| Formula | Symmetry | System | Theory | Remark | Result |
|---|---|---|---|---|---|
| Sc3PtNi2 | P4/mmm | (110) surface plane, 9.0 Å film | DFT (PBEsol) | - | specific surface energy 1.38 J m-2 |
| Hf3ZnGa3 | C2/m | (100) surface plane, 9.5 Å film | DFT (PBEsol) | - | specific surface energy 1.94 J m-2 |
| BiF2Cl | - | (001) film, about 14 Å thick (on the ordered crystal's own axes) | HSE06 hybrid DFT | - | CBM depth below vacuum 4.25 eV |
| HgMnO3 | R-3 | neutral Hg-on-Mn antisite, 40-atom cell | DFT (PBEsol) | - | net μ_spin per cell 2.97 Bohr magnetons; largest local spin magnetic moment μ_spin 2.235 Bohr magnetons |
| CaSc2In9 | P4/mmm | neutral Ca self-interstitial, 24-atom cell, from the pure elements | r2SCAN meta-GGA | - | ΔEf 1.97 eV |
| Pt15SbS16 | C2 | - | DFT-LDA | - | calculated energy gap between occupied and unoccupied states 0.000 eV |
| CdCo2F6 | P-31m | - | PBEsol+U | - | largest local spin magnetic moment μ_spin 2.831 Bohr magnetons |
| SnGe7 | P-4m2 | neutral Ge monovacancy (site 4 of 4), 32-atom cell, Sn-rich | r2SCAN meta-GGA | - | ΔEf 2.83 eV |
| W3Si4 | I4/mmm | - | DFT (PBEsol) | - | frequency of the lowest Γ-point optical mode (negative values denote imaginary frequencies) 128.0 1/cm |
| HfPdCuGa | F-43m | Mo dopant on a Hf site, 1 in 8 | r2SCAN+SOC | - | substitution energy 2.27 eV |
| Hf5MnFe4 | P4/mmm | (110) surface plane, 6.6 Å film | r2SCAN meta-GGA | - | electronic DOS in a window of about ±0.2 eV centered on the Fermi energy 0.840 states/eV per atom; spin polarisation in the vicinity of the Fermi level -40.82 %; largest local spin magnetic moment μ_spin 3.527 Bohr magnetons |
| aluminum chloride oxide | Pca2_1 | 2D sheet, 1 layer | HSE12s | - | CBM effective mass 0.50 m_0 |
| Mo2IrRh5 | Amm2 | neutral Rh-on-Ir antisite, 32-atom cell | HSE06 hybrid DFT | - | electronic DOS in a window of about ±0.4 eV centered on the Fermi energy 0.609 states/eV per atom |
| TiV2Ir | Ama2 | (110) surface, 5.9 Å film | HSE06 hybrid DFT | doubtful: it includes the strain energy of another functional's geometry | specific surface energy 3.17 J m-2 |
| Rb3PoH | R-3m | neutral Rb self-interstitial, 35-atom cell | HSE06 hybrid DFT | doubtful: the moment doesn't fit the electron count, so bands are partly filled on this k-mesh | calculated width of the largest electronic gap close to EF 2.389 eV; calculated energy gap between occupied and unoccupied states 0.000 eV; net μ_spin per cell 0.750 Bohr magnetons; largest local spin magnetic moment μ_spin 0.102 Bohr magnetons |
| Y4ScAs5 | I4/m | (100) surface plane, 9.0 Å film | r2SCAN+SOC | doubtful: it includes the strain energy of another functional's geometry | specific surface energy 1.02 J m-2 |
| La2Pd4GeAs3 | P-4m2 | - | DFT (PBEsol) | - | electronic DOS in a window of about ±0.4 eV centered on the Fermi energy 0.426 states/eV per atom |
| TlTaF6 | Fm-3m | V substituting for Ta, 1 in 4 | HSE06 hybrid DFT | doubtful: it includes the strain energy of another functional's geometry | substitution energy 3.67 eV |
| TaNbW2 | Fm-3m | - | HISS | - | calculated E_gap 0.00 eV |
| V7Ge | Pm-3 | As dopant on a Ge site, 1 in 4 | DFT-LDA | doubtful: it includes the strain energy of another functional's geometry | substitution energy -0.56 eV |
| LaCu2O4 | I4_1/a | Hg dopant on a Cu site, 1 in 8 | r2SCAN meta-GGA | - | lattice parameter c 9.841 angstrom; average nearest-neighbor distance at the 4-coordinate dopant site 2.246 angstrom; relative change in volume per atom 3.136 % |
| Pt4Se6TeS | Cm | - | rev-vdW-DF2 | - | ρ 9.373 g/cm3; average nearest-neighbor distance 2.521 angstrom; a 12.01 angstrom; unit-cell parameter b 3.796 angstrom; lattice parameter c 11.99 angstrom; angle between the a and c axes of the conventional cell 113.6 ° |
| indium(II) oxide | I4/mmm | Pb dopant on an In site, 5.56% Pb | HSE06 hybrid DFT | doubtful: a missing or small moment may come from starting with too little spin, or none | net μ_spin per cell 0.000 Bohr magnetons; largest local spin magnetic moment μ_spin 0.000 Bohr magnetons |
| Ti4AuAg | P4/mmm | - | r2SCAN-L | - | electronic DOS in a window of about ±0.4 eV centered on the Fermi energy 0.784 states/eV per atom |